At the r2SCAN+rVV10 level, RbAg2BiCl6 (R3) shows an energy above hull of 37 meV/atom, a cohesive energy of 2.98 eV/atom, a density of 4.31 g/cm³ and a formation energy with spin-orbit coupling of -1.174 eV/atom.